PET-OMat-S (machine-learned potential) gives neutral H at an interstitial site in monoclinic BaTi2AlO6 [Cm] (30-atom cell, chemical potentials of the pure elements) a formation energy of 0.7 eV.